formula	system	functional	remark	result
amorphous InGaZnO4 (cooled at 270 K/ps)	O atom (neighbours In at 2.03 Å (which has 5 O), In at 2.07 Å (5 O), In at 2.10 Å (6 O); 2.58 Å from the defect) at an O vacancy holding one H (charge +1; as H on metal; the missing O was bonded to 1 In and 3 Zn; nearest metals Zn at 1.9 Å, Zn at 2.3 Å, In at 2.6 Å, Zn at 2.9 Å and Ga at 3.2 Å)	LAK ΔSCF on r²SCAN geometries	not checked against measurements; a learned potential made the glass; includes a lasting rearrangement of the glass; without the cell's charged background, about 0.2 eV higher per unit of positive charge	oxygen 1s core-level binding energy minus its mean value in the film without defects -0.72 eV
ion-pair production in the gas phase (e + ZrCl3(O2CH) → ZrCl2(O2CH)⁺ + Cl⁻ + e)	-	PBE0-D3(BJ)//ωB97X-D3(BJ)	not checked against measurements	minimum energy thermochemically required for the reaction at 0 K 8.15 eV